1. H-terminated Si(100)-(2×1) with one H per dimer atom, reaction Si-H* + AlMe2Cl → Si-AlMeCl* + CH4 (ligand exchange on a hydrogen-ended surface), 1.18 nm² supercell: rev-vdW-DF2//r2SCAN+rVV10 (remark: not checked against measurements) reactant adsorption energy (negative if bound) -0.59 eV, final-state energy with the by-product desorbed, referenced to the isolated reactants -0.68 eV, reaction energy ΔE_r before product desorption, referenced to the separated reactants -0.85 eV, desorption energy E_des of the gaseous product 0.17 eV
2. amorphous SiO2 with 4.1 OH/nm², reaction O-H* + Si(nPr)Cl3 → O-Si(nPr)Cl2* + HCl (first ligand exchange), 1.45 nm² surface cell: r2SCAN+rVV10 (remark: not checked against measurements; one patch of a glass that a learned potential made) adsorption energy before reaction (negative if bound) -0.81 eV, energy change on going from the separated reactants to the separated products -0.36 eV, ΔE_rxn from the separated reactants to the separated products, at the most favourable site found -0.70 eV, energy of the adsorbed products relative to the separated reactants, before desorption -0.71 eV, E_des of the gaseous product 0.35 eV